Simulation summary

| Formula | Symmetry | Case | Theory | Result |
|---|---|---|---|---|
| GeSiS4 | I-4 | Mn substitutional on Ge (Mn_Ge) | r²SCAN with HSE06 band edges | transition level above valence band (+1/0) 0.76 eV; transition level below conduction band (+1/0) 2.82 eV; transition level above valence band (0/-1) 1.47 eV; transition level below conduction band (0/-1) 2.11 eV; transition level above valence band (-1/-2) 2.54 eV; transition level below conduction band (-1/-2) 1.04 eV |
| PbNaB5O9 | P21/c | N substitutional on O (N_O), site 4e at 0.43 0.63 0.73 | r²SCAN with HSE06 band edges | transition level above valence band (0/-1) 1.64 eV; transition level below conduction band (0/-1) 4.31 eV |